NbI₅ adsorbed on silicon-terminated NbSi₂(10-12) after deposition of 13.7 at./nm² of silicon, slab cell with a surface area of 1.53 nm²; rev-vdW-DF2 (remark: the surface itself rearranges; the layer has a lower arrangement that the search missed); nearest surface Si distance from adsorbate Nb: 2.65 Å; nearest surface Si distance from adsorbate I: 2.59 Å; longest intra-adsorbate Nb-I bond length: 2.95 Å